Simulation summary

α-Sb2Te3
functional: r2SCAN+rVV10
mean linear thermal expansion at 300 K in the full quasi-harmonic approximation by r2SCAN: 18.4 10⁻⁶/K
share of the positive part of the expansion at 300 K that modes with a negative Grüneisen parameter cancel, by r2SCAN: 1 %

Tm2In3 in P4/m, tetragonal
functional: r2SCAN
mean linear thermal expansion at 300 K in the full quasi-harmonic approximation by r2SCAN: 19.0 10⁻⁶/K
share of the positive part of the expansion at 300 K that modes with a negative Grüneisen parameter cancel, by r2SCAN: 0.00 %